First-principles data

According to r²SCAN, Heusler Pd2MnSb (Fm-3m) has an interband ε2 (3 eV) of 12 and an interband ε2 (5 eV) of 8.5.